1. Zr3HfO8 [No. 121]: DFT-PBEsol density 7.282 g/cm³, mean distance to the nearest neighbour 2.067 Å, lattice constant a 5.060 Å, lattice constant c 20.66 Å
2. BaSrHf2O6 [No. 123], -1% strain applied along the [010] axis: DFT-PBE (remark: doubtful) hole mass (harmonic mean over directions) 1.235 m_e
3. SnPt2Se6, sheet, in the unit cell of SnPt2S6: DFT-HSE06 electron affinity 4.28 eV
4. G-phase Ti6Ni16Ge7, +3.6% (110) biaxial strain, out-of-plane dimension fixed: PET-MAD-S 1.6 (machine-learned potential) energy relative to the unstrained cell 37.40 meV/atom, mean in-plane stress, positive in tension 12.39 GPa
5. Dy2Fe3Ni9As7 [No. 174]: DFT-PBE lattice constant a 9.404 Å, lattice constant c 3.815 Å
6. SnSi3 [No. 156]: DFT-PBE energy of formation 0.15 eV/atom
7. Zr3Ga2 [P4/mbm], +3% shear strain between [100] and [001]: DFT-PBE density of states within about 0.2 eV of the Fermi level 1.104 states/eV per atom
8. Na2SiO3 [No. 36]: DFT-PBEsol (remark: doubtful) hole mass (harmonic mean over directions) 3.188 m_e
9. Cs2AgAuCl6 [No. 225]: LAK (remark: doubtful: it includes the strain energy of another functional's geometry) energy of formation -1.36 eV/atom
10. LiAuTe [Fddd]: DFT-PBE transverse speed of sound in a polycrystal 0.808 km/s, elastic Debye temperature 90.87 K
11. Pt2GaAl2 [No. 156]: MACE-MPA-0 (machine-learned potential) bulk modulus 154 GPa
12. Pb3HfSn2O9 [P4/mmm]: DFT-PBE volume 14.1 Å³/atom